Calculated properties

1. CsKAgInBr6 (F-43m): r2SCAN (remark: doubtful: the cell and its end members may not have kept one structure) energy of mixing from Cs2AgInBr6 and K2AgInBr6 in the Fm-3m structure 0.785 meV/atom